Calculated properties

1. S4Ti5(120) surface (space group I4/m): DFT (r2SCAN) γ_surf 0.88 J/m²
2. Co7NiSi16(111) surface (space group Fm-3m), spin-unpolarized: DFT (r2SCAN) γ_surf 1.66 J/m²
3. SiI2Br (space group Pnma), (110) surface: r2SCAN+rVV10 γ_surf 0.11 J/m²
4. chalcopyrite CGSe(111) surface: r2SCAN+rVV10 (remark: may be polar) γ_surf 0.73 J/m²
5. Cr3LuMg2S8(21-31) surface (space group R-3m): DFT (r2SCAN) γ_surf 0.91 J/m²
6. AuCa(111) surface (space group Cmcm): DFT (r2SCAN) γ_surf 0.67 J/m²
7. alpha-cesium monoantimonide(001) surface: DFT (r2SCAN) γ_surf 0.15 J/m²
8. cadmium germanium nitride(110) surface (space group Pna21): r2SCAN+rVV10 (remark: may be polar) γ_surf 1.89 J/m²
9. PdSc2(331) surface (space group Fd-3m): DFT (r2SCAN) γ_surf 1.53 J/m²
10. AsMgPSi(012) surface (space group I212121): DFT (r2SCAN) γ_surf 0.82 J/m²
11. Na3PdIn3O8 (space group C2/m), (001) surface: DFT (r2SCAN) γ_surf 0.71 J/m²
12. Sn3ZnZr5(11-22) surface (space group P63/mcm): DFT (r2SCAN) γ_surf 1.61 J/m²
13. Fe4O9Ti2(011) surface (space group P1): DFT (r2SCAN) (remark: may be polar) γ_surf 1.17 J/m²
14. Ir2Mn(010) surface (space group Cmcm): DFT (r2SCAN) γ_surf 2.05 J/m²
15. Mn3Nb6O11(0001) surface (space group P-3m1): DFT (r2SCAN) (remark: may be polar) γ_surf 1.21 J/m²
16. BaCu4S3(013) surface (space group Pnma): DFT (r2SCAN) γ_surf 0.49 J/m²
17. TaCuAl (space group Amm2), (211) surface: DFT (r2SCAN) γ_surf 2.49 J/m²
18. Co11Ge5Tc4(0001) surface (space group R-3m): DFT (r2SCAN) γ_surf 2.08 J/m²
19. Y2MnRu3 (space group P63/mmc), (10-10) surface: DFT (r2SCAN) γ_surf 1.83 J/m²
20. molybdenum diphosphide(061) surface (space group Cmc21): DFT (r2SCAN) γ_surf 1.73 J/m²
21. ZnTi4N3 (space group P63/mmc), (10-11) surface: DFT (r2SCAN) γ_surf 1.99 J/m²
22. Ag2Au3(111) surface (space group P4/m): DFT (r2SCAN) γ_surf 1.04 J/m²
23. NaCl-type protactinium mononitride(111) surface: DFT (PBEsol) γ_surf 2.47 J/m²
24. cubic perovskite lead titanium oxide(211) surface: DFT (r2SCAN) γ_surf 0.85 J/m²
25. Al2Nb3(101) surface (space group P4/mbm): DFT (r2SCAN) γ_surf 2.54 J/m²
26. Ni4Sr3Zn4(310) surface (space group I-43m), spin-unpolarized: DFT (r2SCAN) γ_surf 1.04 J/m²
27. disodium selenide(10-11) surface (space group P63/mmc): DFT (r2SCAN) (remark: perhaps lowered by a distortion) γ_surf 0.32 J/m²
28. N3Sc4Si(10-11) surface (space group P63/mmc): DFT (r2SCAN) γ_surf 1.69 J/m²
29. CuIn3Sr2(31-2) surface (space group Cm): DFT (r2SCAN) (remark: perhaps lowered by a distortion) γ_surf 0.66 J/m²
30. IrLuPtSi2(001) surface (space group P4/nmm): DFT (r2SCAN) γ_surf 1.91 J/m²
31. O4SeTe(11-1) surface (space group Ima2): DFT (r2SCAN) (remark: may be polar) γ_surf 0.68 J/m²
32. As16S17(01-2) surface (space group P1): r2SCAN+rVV10 γ_surf 0.15 J/m²